| formula | space group | system | method | calculated band gap [eV] |
|---|---|---|---|---|
| Ge₃TiO₈ | Pmmm, No. 47 | lattice fixed to that of Ge₃SiO₈ | DD-RSH-CAM | 4.93 |